First-principles data

Ga2BaGe2O8 (P21/c), point defect Vac_O, site 4e at 0.01 0.08 0.3, in the growth that favours it most
functional: r2SCAN with HSE06 band edges
remark: further charges may be stable
charge-state +2 formation energy (EF at the VB maximum): -3.86 eV
charge-state +1 formation energy (EF at the VB maximum): -0.86 eV
charge-state 0 formation energy (EF at the VB maximum): 0.77 eV